Simulation summary

Compound & Space group & Case & Method & Remark & cut-off frequency below which phonon modes account for 50% of the lattice heat conduction [THz] & Phonon mean free path ℓ at which the normalised accumulated κ is 50% [nm] \\
\hline
diamond cubic Si & Fd$\bar{3}$m & $\mathrm{Ta_{Si}}$ defect, 1E20 defects/cm3 of charge +1, Ta relaxes away from the ideal site, no phonon scattering by carriers, single-mode RTA, 300 K & PBEsol (partly with r2SCAN force constants) + T-matrix and Boltzmann transport & the same calculation in r2SCAN missed its lab check on dopants that give free carriers; from a small supercell, whose images affect the defect strongly & 1.0 & 1200 \\
4H-SiC & - & $\mathrm{Er_{Si}}$ defect, 4H structure, k site of the Si sublattice, defect charge -1, 1e20 defects per cm³, BTE-RTA at 300 K, phonon-carrier scattering excluded & PBEsol (partly with r2SCAN force constants) + T-matrix and Boltzmann transport & the same calculation in r2SCAN missed its lab check on dopants that give free carriers; the defect's scattering is probably a little low; from a small supercell, whose images affect the defect strongly & 5.8 & 83 \\
zinc-blende GaAs & - & $\mathrm{B_{Ga}}$ defect, neutral defects, 1 × 10²⁰ cm⁻³, 300 K, RTA & PBEsol (partly with r2SCAN force constants) + T-matrix and Boltzmann transport & the same calculation in r2SCAN missed its lab check & 1.4 & 260 \\
rhombohedral ZnInGaO$_4$ & R3m & $\mathrm{Sb_{Ga}}$ defect, ordered host, 1×10²⁰ defects per cm³ in charge state +2, at 300 K, within the RTA, excluding free-carrier scattering & PBEsol (partly with r2SCAN force constants) + T-matrix and Boltzmann transport & the same calculation in r2SCAN missed its lab check on dopants that give free carriers; the defect's scattering is probably a little low; the real, disordered material conducts heat much less well & 1.5 & 230 \\
beta-Ga2O3 & C2/m & W on Ga's site, octahedral Ga site, charge +3, no free-carrier scattering, 1e20 defects/cm³, 300 K, relaxation-time approximation & HSE06 (partly with r2SCAN force constants) + T-matrix and Boltzmann transport & the same calculation in r2SCAN missed its lab check on dopants that give free carriers; the defect's scattering is probably a little low; the change in the bonds probably reaches beyond the atoms calculated & 2.3 & 25 \\
bixbyite In$_2$O$_3$ & Ia$\bar{3}$ & $\mathrm{Fe_{In}}$ defect, S6-symmetric In site, neutral, 5 unpaired electrons, 1e20 defects/cm³, 300 K, relaxation-time approximation & PBEsol (partly with r2SCAN force constants) + T-matrix and Boltzmann transport & the same calculation in r2SCAN missed its lab check; leaves out scattering by the defect's spin or reorientation & 1.5 & 120 \\
wurtzite BeO & P6$_3$mc & $\mathrm{P_{O}}$ defect, RTA solution at 300 K, charge-neutral centers with 1 unpaired electron, N$_{def}$ = 1×10^20 cm^-3 & HSE06 (partly with r2SCAN force constants) + T-matrix and Boltzmann transport & the same calculation in r2SCAN missed its lab check; leaves out scattering by the defect's spin or reorientation; the change in the bonds probably reaches beyond the atoms calculated; from a small supercell, whose images affect the defect strongly & 9.3 & 45 \\
beta-Si3N4 & P63/m & vacancy on N's site, 2c (on the threefold axis) N site, charge +1, no free-carrier scattering, 1e20 defects/cm³, 300 K, relaxation-time approximation & PBEsol (partly with r2SCAN force constants) + T-matrix and Boltzmann transport & the same calculation in r2SCAN missed its lab check on dopants that give free carriers; the defect's scattering is probably a little low; this method makes the pure crystal's conductivity far too high; a lower structure may have been missed; this charge state may not be the stable one & 3.4 & 240 \\
wurtzite GaN & P6$_3$mc & $\mathrm{Co_{Ga}}$ defect, defect density 1e20 cm-3, -1 charge state, 3 unpaired spins, 300 K, BTE-RTA, electron-phonon scattering not included & HSE06 (partly with r2SCAN force constants) + T-matrix and Boltzmann transport & the same calculation in r2SCAN missed its lab check on dopants that give free carriers; the defect's scattering is probably a little low; leaves out scattering by the defect's spin or reorientation & 2.8 & 540 \\
wurtzite AlN & - & $\mathrm{S_{N}}$ defect, BTE-RTA, T = 300 K, q = +1, n$_{def}$ = 1e20 cm⁻³, carrier-phonon scattering not included & HSE06 (partly with r2SCAN force constants) + T-matrix and Boltzmann transport & the same calculation in r2SCAN missed its lab check on dopants that give free carriers; the defect's scattering is probably a little low & 3.4 & 610 \\
α-Al$_2$O$_3$ & - & $\mathrm{As_{Al}}$ defect, neutral defects, 1 × 10²⁰ cm⁻³, 300 K, RTA & r2SCAN + T-matrix and Boltzmann transport & this method missed its lab check & 3.9 & 48 \\
zinc-blende InP & F-43m & As on In's site, charge +2, no free-carrier scattering, 1e20 defects/cm³, 300 K, relaxation-time approximation & HSE06 (partly with r2SCAN force constants) + T-matrix and Boltzmann transport & the same calculation in r2SCAN missed its lab check on dopants that give free carriers; the defect's scattering is probably a little low & 1.2 & 760 \\